DFT results

When Ti3Ni2Si3 (Cmcm) is calculated with r2SCAN, the field gradient Vzz (Ni) is 1.59 ×10²¹ V/m², the field gradient's asymmetry (Ni) is 0.35, the quadrupole coupling size (Ni) is 6.23 MHz and the highest NQR line (Ni) is 3.18 MHz. When C7H13Cl2N3OPt (P-1) is calculated with r²SCAN+rVV10, the field gradient Vzz (O) is -13.8 ×10²¹ V/m², the field gradient's asymmetry (O) is 0.82, the quadrupole coupling size (O) is 8.57 MHz and the highest NQR line (O) is 2.34 MHz. We ran r²SCAN+rVV10 on C6H6BrClKNO3S (P21/c) and found that its field gradient Vzz (Br) is 94.4 ×10²¹ V/m², its field gradient's asymmetry (Br) is 0.02, its quadrupole coupling size (Br) is 705 MHz, its highest NQR line (Br) is 353 MHz, its field gradient Vzz (Cl) is 34.9 ×10²¹ V/m² and its field gradient's asymmetry (Cl) is 0.11. We ran r²SCAN+rVV10 on KBaNpS4 (I4mm) and found that its field gradient Vzz (K) is -0.58 ×10²¹ V/m², its field gradient's asymmetry (K) is 0.04, its quadrupole coupling size (K) is 0.840 MHz, its highest NQR line (K) is 0.420 MHz, its field gradient Vzz (Ba) is -5.14 ×10²¹ V/m² and its field gradient's asymmetry (Ba) is 0.03.